First-principles data

Ca₃Cu₂O₄I₂ [I4/mmm]
functional: r²SCAN+rVV10
computed band gap: 0.50 eV